Calculated properties

1. hydroxylated monoclinic HfO2(-111), with 2.3 terminal OH and 2.3 bridging OH per nm², band of the bend of OH bonded to two Hf (the highest in wavenumber of 4 such; one mode per cell) at the reacting site after the step O-H* + SiMe3(NMe2) → O-SiMe3* + HNMe2, 1.3 nm² cell: rev-vdW-DF2 (remark: not checked against measurements; the product may have lower forms) infrared intensity I⊥ (per cell, field perpendicular to the surface plane) 1.3 km/mol
2. Re lattice diffusion in face-centred cubic Ir: RPBE (remark: the same calculation in r2SCAN missed its lab check; not relaxed in its magnetic state) energy of the Re_Ir–V_Ir pair relative to the most stable Re state there 1.53 eV
3. amorphous In-Zn-O with In:Zn = 1:1, O atom (bonded to 3 In and 2 Zn at 1.98 to 2.57 Å), quenched structure 3, no defects: HSE06 on r2SCAN geometries (remark: such values missed their lab check; a learned potential made the glass) ¹⁷O quadrupolar coupling constant C_Q -3.29 MHz
4. OH-terminated amorphous Al2O3 (7.2 OH nm⁻²), surface O atom (bonded to 3 Al; accepting an H bond from O; 2.9 Å below the adsorbate-free surface's top heavy atom) beside intact adsorbed GaCl3, surface coverage 0.90 nm⁻²: r2SCAN ΔSCF on r2SCAN+rVV10 geometries (remark: its lab check passed, but had no case like this; one small patch, and a learned potential made the glass; the surface is metastable, as it has a lower form; a bond of the surface opens) O 1s XPS binding energy referred to the vacuum level of the surface before adsorption and calibrated to a single measured peak 535.93 eV, O 1s BE shift from the substrate signal -0.10 eV, initial-state contribution to the O 1s core-level shift relative to the substrate peak -0.16 eV, final-state contribution to the O 1s core-level shift relative to the substrate peak 0.06 eV
5. dissociation step *Rh(CH2CHCH2)(CO)2 → *Rh(CH2CHCH2)(CO) + *CO on the (111) facet of Rh: rev-vdW-DF2 length of the breaking Rh-C bond in the transition state 2.76 Å, ν‡ (magnitude of the imaginary frequency, fixed slab) 134 cm^-1, net adsorbate charge at the transition state from Bader analysis -0.16 e, E_ZPE(TS) − E_ZPE(IS) -0.03 eV
6. AlCpI adsorbed on Al/Sc-terminated Al3Sc(111): optB88-vdW//rev-vdW-DF2 (remark: the same calculation in rev-vdW-DF2 missed its lab check) formation energy referenced to solid Al and gas-phase CH4, HI and H2 3.09 eV
7. aluminum nitride, P_Al defect, charge +1, spin 1/2, about Cs symmetry, nucleus: Al with 4 N at 1.88 to 1.90 Å, 5.18 Å from the atom with the most spin, mean of 2 alike: r2SCAN on HSE06 geometries (remark: this charge is never the stable one) ²⁷Al CQ 1.80 MHz, integrated spin magnetization in the atom's Voronoi volume 0.004 electrons
8. N on O's site in amorphous In-Ga-Zn oxide (In:Ga:Zn = 1:2:1), Fermi level at the conduction band minimum, against ½N2 and ½O2: HISS (remark: a learned potential made the glass; not checked against measurements, and a related check on crystals missed; a single hole may be bound too weakly) site-to-site standard deviation of the formation energy in charge state 0 0.21 eV